[r2SCAN+rVV10] single In atom on freestanding monolayer 1H-WSe2 with an O_Se substitutional defect in the upper face (remark: this method missed its lab check): most favorable site energy, adatom on the perfect sheet as reference = -0.42 eV
[r2SCAN+rVV10] single F atom on freestanding graphene with one C monovacancy (remark: barely checked against measurements): lowest-energy-site energy relative to adsorption on the pristine layer = -2.91 eV
[RPBE-D3(0) on r2SCAN+rVV10 geometries] Cl/graphene (single atom, free-standing sheet, C₆-ring vacancy with its 6 edge atoms replaced by N) (remark: barely checked against measurements): lowest-energy-site energy relative to adsorption on the pristine layer = 0.43 eV
[RPBE on r2SCAN+rVV10 geometries] one Na atom on suspended graphene with a C mono-vacancy under 2% tensile biaxial strain (remark: the same calculation in r2SCAN+rVV10 missed its lab check; the saddle is unconfirmed): energy at the through-sheet saddle point with respect to an adatom on the defect-free sheet = 3.92 eV